Computed values

Mg2Hg2STe3 [Pmm2] by r²SCAN -> hole effective mass mh* harmonically averaged over directions 0.258 m0
rhombohedral AgIrS2 [R3m, no. 160] by r2SCAN+D3(BJ)-ATM -> hole effective mass mh* harmonically averaged over directions 0.942 m0
rhombohedral BaGe2I6 [R-3m, no. 166] by r²SCAN -> hole effective mass mh* harmonically averaged over directions 1.629 m0
cubic BeNbOsGa [F-43m, no. 216] by MN15-L -> hole effective mass mh* harmonically averaged over directions 0.367 m0
rhombohedral ordered Mg0.4Cd0.4Zn0.2Te [R3m, no. 160] by PBEsol+U -> hole effective mass mh* harmonically averaged over directions 0.242 m0
trigonal Mg3Cd3Se2Te4 [P3m1, no. 156] by r²SCAN -> hole effective mass mh* harmonically averaged over directions 0.368 m0
tetragonal NaAgZnSnS4 [I-4, no. 82] by r²SCAN (remark: doubtful) -> hole effective mass mh* harmonically averaged over directions 0.623 m0
tetragonal KNa2PO4 [I-42m, no. 121] by HLE17 (remark: doubtful) -> hole effective mass mh* harmonically averaged over directions 5.656 m0
tetragonal CsNaCdTe2 [I-4m2, no. 119] by GGA-PBEsol -> hole effective mass mh* harmonically averaged over directions 0.342 m0, isotropic shear modulus μ (Hill approximation) 10.43 GPa, Young's modulus E in the Hill approximation 26.32 GPa, elastic modulus C11 38.76 GPa, elastic modulus C12 10.54 GPa
AuGeTaO5 [C2/c] by r²SCAN -> hole effective mass mh* harmonically averaged over directions 3.640 m0
orthorhombic Al5NP4 [Imm2, no. 44] by r2SCAN+rVV10 -> hole effective mass mh* harmonically averaged over directions 0.435 m0
tetragonal Mg2PAt [I-42d, no. 122] by TASK (remark: doubtful) -> hole effective mass mh* harmonically averaged over directions 1.294 m0
orthorhombic Cd2MgS2Te [Imm2, no. 44] by r²SCAN (remark: doubtful) -> hole effective mass mh* harmonically averaged over directions 0.420 m0
tetragonal magnesium scandium selenide (MgSc2Se4) [I-42m, no. 121] by GAM -> hole effective mass mh* harmonically averaged over directions 2.012 m0, isotropic shear modulus μ (Hill approximation) 9.93 GPa, Young's modulus E in the Hill approximation 26.12 GPa, elastic modulus C11 31.87 GPa, elastic modulus C12 21.57 GPa
trigonal YScInN3 [P3m1, no. 156] by WC (remark: doubtful) -> hole effective mass mh* harmonically averaged over directions 0.531 m0
trigonal TlAl3P4 [P3m1, no. 156] by DFT-LDA -> hole effective mass mh* harmonically averaged over directions 0.264 m0, isotropic shear modulus μ (Hill approximation) 41.11 GPa, Young's modulus E in the Hill approximation 105.3 GPa, elastic modulus C11 139.7 GPa, elastic modulus C12 55.50 GPa
cubic SrCaAuSb [F-43m, no. 216] by r2SCAN+rVV10 -> hole effective mass mh* harmonically averaged over directions 0.114 m0
orthorhombic ordered Cs0.75Rb0.25I [Cmmm, no. 65] by r²SCAN -> hole effective mass mh* harmonically averaged over directions 1.310 m0
rhombohedral LiK2BiBr6 [R3, no. 146] by r²SCAN -> hole effective mass mh* harmonically averaged over directions 1.980 m0, isotropic shear modulus μ (Hill approximation) 4.93 GPa, Young's modulus E in the Hill approximation 13.47 GPa, elastic modulus C11 29.59 GPa, elastic modulus C12 18.20 GPa
rhombohedral Rb2K2HgP2 [R-3m, no. 166] by HLE17 -> hole effective mass mh* harmonically averaged over directions 2.515 m0
monoclinic K3Tl2InO6 [C2/m, no. 12] by DFT-LDA (remark: doubtful) -> hole effective mass mh* harmonically averaged over directions 1.175 m0
orthorhombic ZrSi2C3 [Pmm2, no. 25] by LAK -> hole effective mass mh* harmonically averaged over directions 0.838 m0
tetragonal AgGaI4 [I-4, no. 82] by GGA-PBEsol -> hole effective mass mh* harmonically averaged over directions 0.745 m0, isotropic shear modulus μ (Hill approximation) 5.13 GPa, Young's modulus E in the Hill approximation 12.79 GPa, elastic modulus C11 12.33 GPa, elastic modulus C12 3.60 GPa
rhombohedral ordered K0.2Na0.8Br [R-3m, no. 166] by GGA-PBEsol -> hole effective mass mh* harmonically averaged over directions 1.428 m0, isotropic shear modulus μ (Hill approximation) 11.03 GPa, Young's modulus E in the Hill approximation 27.95 GPa, elastic modulus C11 33.11 GPa, elastic modulus C12 11.80 GPa